DFT results

- tetragonal SrCu₂S₂ in I4₁/amd, no. 141, (001) face: DFT (r2SCAN) surface energy 0.47 J/m2
- Ni2SbTe in P-6m2, (0001) surface, no spin: DFT (r2SCAN) surface energy 0.68 J/m2
- orthorhombic Cu₂Fe₃CrO₈ in P222₁, no. 17, (001) face: DFT (r2SCAN) (remark: may be polar) surface energy 1.24 J/m2
- monoclinic RbLi(NO₃)₂ in Pc, no. 7, (111) face: DFT (r2SCAN) (remark: perhaps lowered by a distortion) surface energy 0.21 J/m2
- hexagonal MnIr₃ in P6₃/mmc, no. 194, (11-20) face: DFT (r2SCAN) surface energy 2.66 J/m2
- Fe2CoSb3 in P63/mmc, (10-16) surface: DFT (r2SCAN) surface energy 0.98 J/m2
- monoclinic Tl₂Sn₂S₃ in C2/c, no. 15, (010) face: r²SCAN+rVV10 surface energy 0.32 J/m2
- orthorhombic ThMnAl in Imma, no. 74, (100) face: DFT (r2SCAN) surface energy 1.51 J/m2
- YZr2NbO8 in I-42m, (112) surface: DFT (r2SCAN) surface energy 1.25 J/m2
- orthorhombic Mn₅SiO₁₂ in Cmmm, no. 65, (110) face: r²SCAN+U (remark: may be polar) surface energy 1.47 J/m2
- rhombohedral Lu₃RhO₆ in R-3, no. 148, (21-34) face: r²SCAN+rVV10 surface energy 1.75 J/m2
- rhombohedral Nb₄Mn₄Fe₉Os₃Ge₄ in R3, no. 146, (01-12) face: r²SCAN+rVV10 surface energy 2.58 J/m2